Computed values

formula & case & method & remark & initial-state indium 1s core-electron binding energy minus its mean value in the film without defects [eV] & initial-state contribution to the In 1s binding energy shift, referenced to the same atom with no defect present [eV] \\
\hline
amorphous InGaZnO4 of low density (5.24 g/cm³) & In atom (bonded to 5 O; 3.34 Å from the defect) at interstitial H (charge -1; as H on metal; nearest metals Ga at 1.6 Å, Zn at 1.7 Å, In at 3.3 Å, Ga at 3.4 Å and In at 3.4 Å) & DFT-r2SCAN & not checked against measurements; a learned potential made the glass; usually not the lowest form at this charge; without the cell's charged background, about 0.2 eV higher per unit of positive charge; with the core hole its sign may differ & 0.10 & 0.07 \\